According to RPBE on rescaled r²SCAN geometries, tantalum carbide (TaC) (Fm-3m, No. 225) (remark: not checked against measurements) has a bulk ballistic G/A along [1-21] (T = 300 K) of 1.09 ×10¹⁵ S/m².

At the HSE06 band edges on the r²SCAN+rVV10 line-up level, a shorted capacitor of tetragonal (P42/nmc) Hf0.5Zr0.5O2 (100) between O-ended RuO2(100) electrodes (8 cation planes thick, ordered alloy, clamped to the polar phase's lattice, pseudocubic indices, fourfold axis in the plane along the polar phase's long axis, rutile RuO2 strained to fit the film, abrupt single-domain model) (remark: this method missed its lab check; an electrode reconstructed) shows a mean electron SBH of the two contacts of 3.37 eV and a hole injection barrier averaged over the top and bottom electrodes of 2.56 eV.

At the r²SCAN on HSE06 geometries level, the Mg_{Hf}–W_{Hf} center in hafnium zirconium oxide (HfZrO4) (Pc, No. 7) (polar orthorhombic phase, Hf and Zr in alternate (001) planes, charge +1, spin 1/2, about C1 symmetry, nucleus: O with 2 Zr at 2.06 to 2.18 Å, 1 Hf at 2.07 Å and 1 Mg at 2.38 Å, 2.81 Å from the atom with the most spin) (remark: in a test radical the isotropic part was over 25% off the all-electron value) shows a ¹⁷O isotropic hyperfine coupling constant of -6.66 MHz and an A_dip(¹⁷O) (A∥ = A_iso + 2A_dip) of -4.92 MHz.

According to HSE, the C_{O}–Ga_{Al} center in α-Al2O3 (charge +1, spin 1/2, about C1 symmetry, nucleus: Ga with 5 O at 1.89 to 2.11 Å and 1 C at 2.01 Å, part of the defect, 2.01 Å from the atom with the most spin) (remark: this charge is never the stable one; the isotropic part lacks core polarization) has a ⁶⁹Ga isotropic hyperfine coupling of 151 MHz and an anisotropic part (A∥ − a_iso)/2 of the ⁶⁹Ga hyperfine interaction of 16.7 MHz.

At the r²SCAN level, cleavage fracture on (110) planes in ruthenium oxide (RuO2) (P42/mnm, No. 136) (rutile structure, cleaved between atomic layers 0.70 Å apart, both surfaces O-terminated) (remark: alternating moments, which are left out, would lower it) shows a rigid decohesion energy at an opening of 0.15 Å of 0.203 J m⁻², a rigid decohesion energy at an opening of 0.3 Å of 0.623 J m⁻², a rigid decohesion energy at an opening of 0.36 Å of 0.811 J m⁻², a rigid decohesion energy at an opening of 0.45 Å of 1.090 J m⁻², a rigid decohesion energy at an opening of 0.6 Å of 1.525 J m⁻² and a rigid decohesion energy at an opening of 0.8 Å of 2.009 J m⁻².

At the r²SCAN+rVV10 level, a free-standing (10-10) film of 6 cation layers cut from wurtzite (P63mc) ZnO (2×1 cell, bare, doped with 1 Ga for Zn and 1 N for O per 34 Å² cell, dopants in the middle layers) (remark: not checked against measurements) shows an effective coordination number averaged over Ga sites of 3.9, an average length of the bonds formed by gallium of 1.883 Å, a mean QTAIM charge of Ga of 1.77 e, a ⟨CN⟩(N–cation) of 4, an average length of the bonds formed by nitrogen of 1.920 Å and a mean QTAIM charge of N of -1.52 e.

According to PBEsol ΔSCF on r²SCAN+rVV10 geometries, an N atom (in C8H24N4Ta; bonded to 2 C and Ta, and to Ge of the surface) of the adsorbed product of the step Ta(NMe2)5 → Ta(NMe2)4* + NMe2* on pristine p(2×2)-reconstructed Ge(100) with buckled dimers (surface coverage 0.78 nm⁻²) (remark: its lab check passed, but had no case like this; the product may have lower forms) has an EB(N 1s) (adsorbate-free surface E_vac = 0, calibrated to one experimental line) of 404.34 eV.

At the PBEsol on HSE06 geometries level, the Nb_{Hf}–V_{O} center in monoclinic HfO2 (charge -1, spin 1, on the O site with 4 Hf at a mean 2.20 Å, about C1 symmetry, nucleus: Hf with 7 O at 2.04 to 2.26 Å, 3.41 Å from the atom with the most spin) shows a net unpaired spin inside the atomic Voronoi polyhedron of 0.014 electrons.